First-principles data

Within r2SCAN + spin-orbit coupling, H2 O6 P2 Ti1 in #147 is found to have a r2SCAN+SOC band gap of 3.51 eV.
Al3 C3 Mo2 V4 in #15 was studied in r²SCAN, where its V 3d orbital occupancy per atom equals 3.9, its band center ε_3d − E_F of occupied V states equals -2.66 eV, its Mo 4d orbital occupancy per atom equals 5.2, its band center ε_4d − E_F of occupied Mo states equals -3.53 eV, its Al 3p orbital occupancy per atom equals 2.3 and its band center ε_3p − E_F of occupied Al states equals -3.57 eV.
Within r²SCAN, Ca9 Sn5 in #148 is found to have a computed band gap of 0.35 eV.
Cl3 Fr1 Li2 in #60 was studied in r2SCAN+rVV10, where its Cl 3p orbital occupancy per atom equals 5.8 and its DOS-weighted average of E − E_VBM over occupied Cl 3p states equals -0.84 eV.
Within r2SCAN+rVV10 shifted to the HSE06 gap, Al1 K3 P2 in #2 is found to have a static index of refraction (electronic only) of 2.32, an electronic dielectric constant of 5.40, a refractive index at a wavelength of 589 nm of 2.64, a long-wavelength birefringence of 0.171, a birefringence at 589 nm of 0.349 and a direct absorption onset at α = 1 μm⁻¹ of 1.82 eV.
B1 O3 Rb1 Sr1 in #194 was studied in r²SCAN, where its ab-plane hole mass equals 1.7 m_0 and its c-axis hole mass m_h,c equals 12 m_0.
Within r²SCAN, Ba5Ta4O15 in P-3m1 is found to have a Ba 5p orbital occupancy per atom of 5.9, a DOS-weighted average of E − E_VBM over occupied Ba 5p states of -10.20 eV, a Ta 5d orbital occupancy per atom of 2.5, a DOS-weighted average of E − E_VBM over occupied Ta 5d states of -3.20 eV, an O 2p orbital occupancy per atom of 5.1 and a DOS-weighted average of E − E_VBM over occupied O 2p states of -1.90 eV.
Ba1 O5 Pt1 Y2 in #127 was studied in r²SCAN, where its rigidity modulus equals 66.9 GPa, its Young's modulus equals 175 GPa, its Poisson's ratio (μ) equals 0.31, its density ρ equals 7.78 g/cm³, its bulk modulus under hydrostatic loading equals 149 GPa and its elastic anisotropy index Aᵁ equals 0.32.
Within HSE, rock-salt CaO in Fm-3m is found to have a computed minimum direct band gap of 5.73 eV and a computed E_g (with SOC) of 5.30 eV. Experimentally, it has a smallest direct gap of 6.88 eV (NaCl type, single crystal, 2 K, direct gap at X point) and a band gap of 6.9 eV (rocksalt).
Within r2SCAN + spin-orbit coupling, C20H34N4O8 in P-1 is found to have a valence-band spin splitting of 0.00 meV, a spin-splitting parameter α of the valence band of 0.00 eV Å, a CB spin splitting of 0.00 meV and a CB spin-splitting coefficient α of 0.00 eV Å.
rutile titania in #136 was studied in HSE, where its computed band gap equals 3.38 eV. When it is measured, the band gap is 3.0 eV (rutile, bulk).
Bi2 Cs2 Ga2 O7 in #164 was studied in r2SCAN shifted to the HSE06 gap, where its direct absorption onset at α = 1 μm⁻¹ equals 4.72 eV, its computed onset–gap separation (E_onset − E_gap) equals 0.08 eV, its direct absorption onset at α = 10 μm⁻¹ equals 4.87 eV, its α at 589 nm (direct transitions only) equals 0.00 per μm and its ideal PCE at 0.5 μm absorber thickness (direct transitions only) equals 0.0 %.